## 2×1 Si(001) surface (clean except at the reaction site), band of the Si-Si stretch of SiH bonded to Ge and two Si (mixed with the motion of the slab's own bonds; one mode per cell) at the reacting site after the step SiH2* → SiH* + H* (bridging neighbouring atoms of two dimers in one row (Si and Ge)), 2.4 nm² cell
PBEsol results
remark: not checked against measurements; the product may have lower forms; rough, from few k-points
I_IR per cell (in-plane, x + y): 52 km/mol

## α-cristobalite SiO2(101) with 4.9 single silanols per nm², band of the Si-O stretch of OH bonded to Si (mixed with the motion of the slab's own bonds; the lower in wavenumber of 2 such; one mode per cell) at the reacting site before the step O-Hf(C5H5)(NMe2)2* → O-HfH(C5H5)(NMe2)* + MeN=CH2 (earlier: HfCp(NMe2)3 binds at O-H and loses NMe2 as HNMe2), 1.6 nm² cell
PBEsol results
remark: not checked against measurements
I_IR per cell (E ⊥ surface): 33 km/mol